Computed values

1. (001)-oriented Au6Ag5In surface in No. 71, 12.2 Å slab: HSE06 (remark: doubtful: it includes the strain energy of another functional's geometry) surface energy γ 0.94 J m⁻²
2. (100)-oriented BaRh2Zn2 surface in No. 139, 4.5 Å slab: PET-OMat-S (machine-learned potential) surface energy γ 0.79 J m⁻²
3. (001)-oriented SrMg2Rh surface in No. 63, 4.0 Å slab: PET-OMAD-S (machine-learned potential) surface energy γ 0.79 J m⁻²
4. (110)-oriented RhNi3Al4 surface in No. 123, 6.1 Å slab: PET-OMat-S (machine-learned potential) surface energy γ 1.57 J m⁻²
5. (11-20)-oriented LaNiGe surface in No. 194, 8.2 Å slab: r²SCAN surface energy γ 1.36 J m⁻²
6. (11-20)-oriented MoCo3Si5 surface in No. 156, 5.7 Å slab: HSE06 (remark: doubtful: it includes the strain energy of another functional's geometry) surface energy γ 2.26 J m⁻²
7. (100)-oriented ordered Rb0.5Li0.5Br surface in No. 71, 4.3 Å slab: r²SCAN surface energy γ 0.18 J m⁻²
8. Mg3Y2Sc in P4/mmm, (110) surface, 7.8 Å film: PET-OMAD-S (machine-learned potential) surface energy γ 0.94 J m⁻²